Simulation summary

RPBE//rev-vdW-DF2 predicts that the reaction HCOOH* → CHOH* + O* on Rh(111) precovered with 1.9 (EtCp) per nm² (1.57 nm² cell) (remark: any barrier to entering the layer is left out) has a transition-state energy relative to the gas-phase reactant of 1.00 eV.
optB88-vdW//rev-vdW-DF2 gives the surface reaction CH3OH_ads → CH3O_ads + H_ads on Ru(0001) with 5.9 × 10¹⁴ cm⁻² of preadsorbed CO (periodic surface cell of 1.02 square nanometres) (remark: the same calculation in rev-vdW-DF2 missed its lab check on clean surfaces' barriers; any barrier to entering the layer is left out) a transition-state energy relative to the gas-phase reactant of -0.03 eV.
RPBE//rev-vdW-DF2 gives the reaction Al(CH3)3* → Al(CH3)2* + CH3* on Mo(321) precovered with 5.4 Al per nm² (1.11 nm² cell) (remark: the barrier may be too low, as DFT didn't follow the whole path) a transition-state energy relative to the gas-phase reactant of -0.32 eV.
rev-vdW-DF2 gives the reaction CH3OH* → CH3O* + H* on Ir(211) precovered with 9.1 CO per nm² (1.09 nm² cell) (remark: this method missed its lab check on clean surfaces' barriers; any barrier to entering the layer is left out) a transition-state energy relative to the gas-phase reactant of 0.17 eV.
rev-vdW-DF2 gives the reaction Al(C2H5)2(Cp)* → Al(C2H5)(Cp)* + C2H5* on Al-terminated NiAl(100) (remark: this method missed its lab check) a transition-state energy relative to the gas-phase reactant of -2.47 eV.